DFT results

Calculations on a surface Ru atom (bonded to 6 Al and 4 Ru, and to P of the adsorbate; 0.1 Å above the adsorbate-free surface's top heavy atom) beside intact adsorbed PCl3 on bare, unpassivated (110) RuAl (coverage 1.00 × 10¹⁴ cm⁻²) with PBEsol ΔSCF on r2SCAN+rVV10 geometries (remark: its lab check passed, but had no case like this; at best metastable, as a reacted form is lower) yield a ruthenium 3d5/2 core-electron binding energy shift (ΔCEBE) from the same level in the substrate of 0.38 eV.